Calculated properties

When ZnCrO4 (Cmcm) is calculated with HSE06+D3, the cell volume per atom is 11.8 Å³/atom. We ran phonons at Γ and the response to a field (r²SCAN+rVV10) on Ba3 Ce1 S7 (Imm2, #44) and found that its zero-frequency dielectric constant ε(0) given to AMSET is 13.5 and its effective phonon energy for polar optical scattering is 29 meV.